## rhombohedral lead zirconate (R-3c, No. 167)
r²SCAN shifted to the HSE06 gap results
refractive index at 589 nm (across c): 2.48
refractive index at 589 nm (along c): 2.45
experiment: PbZrO3 (Pbam): refractive index = 2.18 (at 589 nm, middle principal value)